## undercoordinated Si atom with one dangling bond and one bond each to Ge, O and Si in the vicinity of the interface of SiO₂ with strained Si₀.₅Ge₀.₅(001) lattice-matched to Si, 0.7 Å into the Si0.5Ge0.5 from interface 2, total charge 0, reaction: Si• + HF → Si-F + H
HISS results
remark: one path at one site in one model; the released atom ends up bonded, not free; an end point may not be fully relaxed; the path dips below its start; not checked against measurements
energy of the initial state with respect to the neutral dangling bond plus free HF: 0.46 eV

## (0001) facet of Ti₅Si₃, Si/Ti-terminated, with adsorbed NO, 1.44 nm² cell
rev-vdW-DF2 results
remark: not checked against measurements; the surface itself rearranges; at best metastable in rev-vdW-DF2; the program warned about an electronic state; may be far too high, as forms that rebuild the surface were set aside
coverage-averaged adsorption energy at 9.0/nm², per adsorbate, negative when stable: -2.63 eV

## the aqueous cleavage of the Ti-N bond of TiF3-NH2 (a cluster model of the oxidised surface of a nitride of Ti) by F⁻, 3 further explicit waters, etchant at 1 mol/L, a path on which the metal first binds the new group
PBE0-D3(BJ)/SMD//B3LYP-D4 results
remark: this method missed its lab check; includes the metal's uptake of water; the metal may hold too few waters
Gibbs free energy of the reactant complex relative to the separated reactants at 25 °C: -91.3 kJ/mol

## gaseous Pt(CH3CH2O)F5
r2SCAN-D4//ωB97X-D3(BJ) results
remark: the singlet is spin-contaminated, so the true gap may be twice this; strong spin-orbit coupling is left out
ΔEST (singlet minus triplet): 7.9 kJ/mol

## Ga7AlAs8 (F-43m), C on Al's site, an ordered alloy, with the pure elements as reservoirs
rev-vdW-DF2 with HSE06 band edges results
remark: not checked against measurements
defect formation energy at mid-gap: 4.57 eV
most stable charge state with the Fermi level at midgap: 1 e

## bare (10-10) face of AlN, surface Al atom (bonded to 3 N, and to O of the adsorbate; level with the adsorbate-free surface's top heavy atom) beside reacted AlMe2(OiPr) (split into C4H10AlO (on Al and N) and CH3 (on Al)), coverage 0.59 per nm²
r2SCAN on r2SCAN+rVV10 geometries results
remark: other products may be lower
ground-state q_Bader(Al): 2.41 e
Bader atomic charge q(Al) in the core-hole final state, hole charge counted: 2.71 e

## amorphous InGaZn₄O₇ capped with amorphous Al₂O₃, added O atom (bonded to 3 In at 2.06 to 2.17 Å; 2.5 Å into the amorphous InGaZn4O7 from the interface) at interstitial O (charge 0; 2.5 Å into the amorphous InGaZn4O7 from the interface) in a stack
r2SCAN ΔSCF on HSE06 geometries results
remark: atoms' shifts narrowly missed their lab check; one small model of the interface; includes a wider rearrangement of the stack; atoms move off their sites
O 1s core-level shift with respect to the mean binding energy in the interior of a-InGaZn₄O₇ without the defect: -0.60 eV

## inward Cl diffusion step at the Al₃Sc(111) surface terminated by Al and Sc, 1.1 Cl atoms/nm², from its most stable site on the surface to that 2.15 to 4.3 Å deep
BEEF-vdW + harmonic transition-state theory on rescaled rev-vdW-DF2 geometries and vibrations results
remark: not checked against measurements; the saddle leads to a state with a displaced host atom
log₁₀(k/s⁻¹) at 200 °C: -45.9
log₁₀(k/s⁻¹) at 300 °C: -35.8
log₁₀(k/s⁻¹) at 400 °C: -28.7

## the reaction Ni(iPr-amd)2* → Ni(iPr-amd)* + iPr-amd* on Ni/Si-terminated NiSi(010) (axes b < a < c), iPr-amd: N,N'-diisopropylacetamidinate
harmonic transition-state theory on r2SCAN+rVV10//rev-vdW-DF2 results
remark: the same calculation in rev-vdW-DF2 missed its lab check on barriers
log10 of the backward rate constant in site⁻¹ s⁻¹ at 300 °C and unit coverages: -17.3
log10 of the reactive sticking coefficient at 300 °C: 0.0

## gaseous AgO, name: silver monoxide
r2SCAN-D4//ωB97X-D3(BJ) results
EA_ad: 1.38 eV

## substitutional Cl on the Co sublattice at the B20 CoSi(001)/Ru(0001) coincidence interface, substituting for Co 0.4 Å from the interface plane, one solute atom per 0.96 nm², matched at 5:15 surface cells, rotated by 11.6°, Ru strained by 2.5% and -1.4%
r2SCAN results
remark: not checked against measurements; an idealized interface, with no sites tried inside the Ru; r2SCAN probably overstates its magnetism; may not be fully relaxed; the host has moments that may be an artifact; the interface was relaxed in a higher electronic state
segregation energy from substitutional solution in the CoSi bulk (negative when the solute is bound): -2.51 eV

## amorphous Ga-Zn oxide (Ga:Zn = 1:1), Ga atom (bonded to 4 O; 3.22 Å from the defect) at an O vacancy holding one H (charge -1; as H on metal; the missing O was bonded to 1 Ga and 3 Zn; nearest metals Zn at 1.7 Å, Zn at 1.9 Å, Ga at 2.2 Å, Zn at 2.6 Å and Ga at 3.2 Å)
r2SCAN results
remark: not checked against measurements; a learned potential made the glass; metals trap two of the electrons; without the cell's charged background, about 0.2 eV higher per unit of positive charge; with the core hole its sign may differ
initial-state ΔBE(Ga 1s) vs. the Ga mean in the defect-free film: -0.33 eV
Ga 1s binding energy shift without final-state effects, relative to the same atom in the absence of the defect: -0.13 eV

## a free-standing (-111) film of 6 cation layers cut from monoclinic (P21/c) ZrO2, bare, doped with 2 Dy for Zr and 1 O vacancy per 44 Å² cell, dopants in the second cation layer
r2SCAN+rVV10 results
remark: not checked against measurements; includes a move of the O vacancy to the surface
mean doping-induced bond-vector change in cation layer 1 from the dopant-side face: 0.81 Å
mean doping-induced bond-vector change in cation layer 2 from the dopant-side face: 0.47 Å
mean doping-induced bond-vector change in cation layer 3 from the dopant-side face: 0.25 Å
mean doping-induced bond-vector change in cation layer 4 from the dopant-side face: 0.13 Å
mean doping-induced bond-vector change in cation layer 5 from the dopant-side face: 0.07 Å
mean doping-induced bond-vector change in cation layer 6 from the dopant-side face: 0.05 Å

## amorphous SiO₂ with a surface OH density of 4.1 nm⁻², band of the symmetric N-C stretch of CH3 bonded to N (2 modes per cell) at the reacting site before the step O-H* + O-Hf(C5H5)(NMe2)2* → (O)2Hf(C5H5)(NMe2)* + HNMe2 (earlier: HfCp(NMe2)3 binds at O-H and loses NMe2 as HNMe2), 1.5 nm² cell
PBEsol results
remark: not checked against measurements; one small patch, and a learned potential made the glass
IIR per cell (E ⊥ surface): 33 km/mol

## Ru at the Ir/TiN coincidence phase boundary with (111) planes facing each other and N-terminated TiN, one solute atom per 1.02 nm², matched at 16:13 surface cells, rotated by 13.9°, TiN strained by 0.8% and 0.8%
r2SCAN results
remark: not checked against measurements; an idealized interface, with no sites tried inside the TiN
free-surface segregation energy of a substitutional solute in iridium, segregated to the Ir fracture surface (negative if bound): -1.18 eV

## substitutional C on the Si site near the SiO₂/4H-SiC(1-100) interface, 0.3 Å into the amorphous SiO2 from interface 1, at a site bonded to 1 C + 3 O
HSE06 results
remark: one site in one model; one charge is only metastable; involves a charge that breaks a bond of the interface's own; this method missed its lab check; includes rebonding
vertical (-1 → 0) level relative to the valence band maximum of 4H-SiC: 1.40 eV
reorganisation energy released in charge state 0 after vertical charge transition from -1: 2.57 eV
offset ΔQ of the potential energy minima in the configuration coordinate diagram, 0/-1: 4.7 amu^½ Å